First-principles data

compound, case, theory, remark, surface distortion energy [eV], molecular deformation energy on adsorption [eV], "interaction energy (E_int) of the distorted fragments, adsorbate and surface [eV]", nonlocal correlation contribution to the adsorption energy (dispersion) [eV], zero-point energy change upon adsorption (ΔZPE) [eV], maximum adsorbate vibrational wavenumber (harmonic approximation) [cm^-1]
"ZrCl4 adsorbed on GaAs(110), with one OH on each top Ga and one H on each top As", "coverage 0.74 per nm², intact", r2SCAN+rVV10, "the surface is metastable, as it has a lower form; at best metastable, as a reacted form is lower in r2SCAN+rVV10", 0.63, 1.49, -3.82, -0.42, 0.02, 381
CO2 adsorbed on hydroxylated monoclinic HfO2(001) with 7.6 × 10¹⁴ bridging OH per cm², associative (non-dissociative) adsorption at 0.95 nm⁻², r2SCAN+rVV10, a bond of the surface opens, 4.88, 4.09, -9.70, -0.23, 0.07, 1803